DFT results

Q: What does DD-PBE0 on HSE06 geometries give for Te on Si's site next to a vacancy of Si in diamond cubic Si [Fd-3m] (charge -1, spin 1/2, about Cs symmetry, nucleus: Si with 4 Si at 2.36 Å, 4.0 Å from the atom with the most spin, mean of 2 alike) (remark: the isotropic part lacks core polarization)?
A: The isotropic hyperfine constant a(²⁹Si) is -10.9 MHz and the ²⁹Si dipolar hyperfine coupling T (A∥ = a_iso + 2T) is -1.93 MHz.

Task: estimate the HSE result for the O_i–O_C pair in 4H-SiC [P6_3mc] (4H polytype, charge +1, spin 1/2, on the hexagonal site of C, about Cs symmetry, nucleus: Si with 3 C at 1.87 to 1.89 Å, with the most spin) (remark: this charge is never the stable one; the isotropic part lacks core polarization).
Answer: isotropic hyperfine constant a(²⁹Si) -472 MHz and ²⁹Si dipolar hyperfine coupling T (A∥ = a_iso + 2T) -60.8 MHz